Simulation summary

Task: estimate the r2SCAN result for InSc4N5(100) surface (C2/m, monoclinic) (4.6 Å film).
Answer: work function 3.68 eV

Task: estimate the rSCAN result for the (11-20) surface of AlBN2 (R3m) (7.1 Å film).
Answer: computed band gap 2.55 eV

Q: What does PBEsol give for antifluorite Na2Se(110) surface (Fm-3m, cubic) (14.5 Å film)?
A: The computed smallest direct gap is 2.056 eV.

Task: estimate the MACE-MPA-0 (machine-learned potential) result for VNbHf6N8 (P2/m, monoclinic).
Answer: formation energy -1.61 eV/atom